Calculated properties

| crystal | method | remark | result |
|---|---|---|---|
| BAs(110)/BeS(110) heterojunction | r²SCAN+rVV10 | - | valence offset (film less substrate) 2.39 eV |
| Sb2Te(0001) contact to La2SiO5(100) | r²SCAN+rVV10 with HSE06 band edges | this method failed a lab check: a barrier's change between two metals on one substrate | electron barrier 3.93 eV; hole barrier 2.31 eV |
| bilayer NiPS3 | r²SCAN+rVV10 | - | normal stiffness 58.2 GPa/nm; shear stiffness 14.1 GPa/nm; gap between the layers' outermost nuclei 3.300 Å |
| Si-terminated Ti3SiC2(0001)–Cd(0001) interface | r²SCAN+rVV10 | - | work of separation 1.56 J/m²; work of adhesion (at most twice the metal's surface energy) 0.92 J/m²; contact angle 0 degrees; spacing 2.41 Å |
| Si2N2O(010) covered by Pr(0001) | r²SCAN+rVV10 | this method failed a lab check: work of separation | work of separation 2.71 J/m² |
| crystalline Re3Ru deposited on a-HfO2 | r²SCAN with HSE06 band edges | a learned potential made the glass; doubtful | hole barrier 3.593 eV |
| PtZn deposited on CdS(0001) | r2SCAN | - | interface energy 0.89 J/m² |
| VGe2 deposited on InAlAs2(001) | r2SCAN | - | interface energy 1.23 J/m² |